- Ca2Ag (I4/mcm): PBEsol elastic modulus C33 43.88 GPa, elastic modulus C44 12.60 GPa, νH 0.313, longitudinal sound speed in the polycrystalline material 3.772 km/s, aggregate shear-wave velocity VS 1.966 km/s, Debye temperature ΘD from the average sound velocity 211.4 K
- aluminum antimonate (AlSbO4) (No. 30): PBEsol mh* (harmonic average over directions) 2.097 m_e